DFT results

| formula | space group | system | method | result |
|---|---|---|---|---|
| La3FeAl2O9 | Cmmm | +1.6% uniaxial strain along [010], other dimensions held | r2SCAN | largest local magnetic moment (spin contribution) 4.127 μ_B; E_strain 3.046 meV atom⁻¹; uniaxial stress (+ tensile, − compressive) 5.774 GPa |
| beryllium zinc sulfide Be2Zn5S7 | R3m | +3% biaxial strain in the (0001) plane | PBEsol+D4 | cell volume per atom 18 Å³/atom |
| C18H8N4Te2 | C2/m | - | rVV10 | density of states within about 0.4 eV of the Fermi energy 0.152 states/eV per atom |
| Co5CuAl4 | P4/mmm | - | r²SCAN-L | cell volume per atom 11 Å³/atom |
| hafnium niobium silicide Hf2Nb2Si3 | C2/m | - | PBEsol | heat of formation -0.5 eV/atom |
| Hf-Pd-Zn compound HfPd4Zn | F-43m | - | PET-OMat-S (machine-learned potential) | cell volume per atom 17 Å³/atom |
| cubic CaO3Si perovskite | - | -1.5% uniaxial strain along [001] | HSE06 | electron effective mass m* 0.38 m0 |
| Mg8SSe7 | P3m1 | -4.5% biaxial strain in the (0001) plane | HSE06 | electron effective mass m* 0.22 m0 |